Computed values

Q: What does r2SCAN meta-GGA give for Ni2Ga2Ge [P-3m1]?
A: The magnetization M is 0.00 μB per atom.

Task: estimate the HSE06+D3 result for Ag2HgSiTe4 [I-42m, #121].
Answer: magnetization M 0.00 μB per atom

Q: What does r2SCAN meta-GGA give for RaCa2O3 [P-3m1, #164]?
A: The magnetization M is 0.00 μB per atom.

Task: estimate the r2SCAN+U result for RbCrF6 [R-3] (remark: the magnetic order is undecided).
Answer: magnetization M 0.12 μB per atom